{"compound": "H4SnNCl3", "space_group": "#146", "method": "HSE06+D3", "cell length a [angstrom]": 7.349, "c [angstrom]": 11.63, "density [g/cc]": 2.227, "average nearest-neighbor distance ⟨dNN⟩ [angstrom]": 1.596, "distance from chlorine to the closest atom in its first coordination shell [angstrom]": 2.222, "longest center-to-vertex distance in the Cl coordination polyhedron [angstrom]": 2.222}
{"compound": "CaB2S4", "space_group": "#66", "method": "r2SCAN+rVV10", "remark": "doubtful", "hole effective mass mh* harmonically averaged over directions [m_e]": 0.625}
{"compound": "LaZn2Sb", "space_group": "#123", "method": "DFT-r2SCAN", "formation energy [eV atom⁻¹]": -0.45}
{"compound": "GaIn6Sb2As5", "space_group": "#160", "method": "DFT-HSE06", "computed electronic band gap [eV]": 0.00}
{"compound": "In4GaN5", "space_group": "R3m", "method": "DFT-PBEsol", "formation energy [eV atom⁻¹]": -0.06}
{"compound": "ZnAl2S4", "space_group": "R-3m", "method": "HSE06+D3(BJ)", "computed electronic band gap [eV]": 2.38, "lab value": "ZnAl2S4 (layered hexagonal): band gap = 4.36 eV"}
{"compound": "Ba2Ag5BiSe3S3", "space_group": "Cm", "method": "DFT-r2SCAN", "volume per atom [Å³ per atom]": 25.0}
{"compound": "cubic SrF2", "space_group": "Fm-3m", "method": "TASK", "computed electronic band gap [eV]": 10.43}
{"compound": "NbV2Au3", "space_group": "#123", "method": "MACE-MPA-0 (machine-learned potential)", "formation energy [eV atom⁻¹]": 0.03}
{"compound": "VTe2", "space_group": "#187", "method": "r2SCAN+rVV10", "remark": "without LO-TO splitting", "top zone-centre optical mode [cm⁻¹]": 301}
{"compound": "MgAu4Sn", "space_group": "#216", "method": "N12", "formation energy [eV atom⁻¹]": -0.13}
{"compound": "GaAlB2Sb4", "space_group": "#25", "system": "+2% equibiaxial strain in (001)", "method": "DFT-PBEsol", "volume per atom [Å³ per atom]": 23.5}
{"compound": "Cu2Si2S3O3", "space_group": "Pmm2", "method": "HSE06+D3(BJ)", "remark": "doubtful", "max. Γ phonon freq. (computed cell) [cm⁻¹]": 1014}
{"compound": "SrZnTeO5", "space_group": "#15", "method": "r2SCAN+D3(BJ)-ATM", "volume per atom [Å³ per atom]": 13.4}
{"compound": "MoNi", "space_group": "#51", "system": "at the lattice parameters of MoPt", "method": "DFT-HSE06", "computed electronic band gap [eV]": 0.00}
{"compound": "Cd5Se4Te", "space_group": "#139", "method": "DFT-r2SCAN", "formation energy [eV atom⁻¹]": -0.59}